| Compound | Symmetry | System | Functional | Remark | Result |
|---|---|---|---|---|---|
| Ta₂ScYO₈ | P2 | under biaxial strain of +0.5% in the (001) plane | PBEsol | doubtful | hole mass (harmonic mean over directions) 2.815 m_e |
| NbLaBa₂O₆ | C2/m | - | r²SCAN | doubtful | hole mass (harmonic mean over directions) 2.645 m_e |
| SnSi₃O₈ | P2/m | +1.6% (001) biaxial strain, out-of-plane dimension fixed | PBEsol | - | hole mass (harmonic mean over directions) 1.311 m_e; mean in-plane stress, positive in tension 9.390 GPa |
| SnSiO₄ | P321 | - | r²SCAN | - | hole mass (harmonic mean over directions) 1.544 m_e |
| AgSbO₂ | P4mm | - | PBE+D3(BJ) | - | hole mass (harmonic mean over directions) 0.642 m_e |
| GaPO₄ | I-4 | - | LDA | doubtful | hole mass (harmonic mean over directions) 3.755 m_e |
| Hg₂Cd₂S₃Se | P3m1 | - | r²SCAN | - | hole mass (harmonic mean over directions) 0.149 m_e |
| SiO2 | P6222 | -0.75% uniaxial strain along [1-100] | PBEsol | doubtful | hole mass (harmonic mean over directions) 2.716 m_e |
| SbCl3 | R-3 | at 1 GPa | optB88-vdW | - | hole mass (harmonic mean over directions) 2.115 m_e |
| Sn₂GeSiO₈ | Pmmm | - | r²SCAN | - | hole mass (harmonic mean over directions) 1.602 m_e |
| TiSiO4 | F-43m | at 5 GPa | r²SCAN | doubtful | hole mass (harmonic mean over directions) 1.632 m_e |
| GaTlZnO₄ | R3m | - | SCAN | - | hole mass (harmonic mean over directions) 0.842 m_e |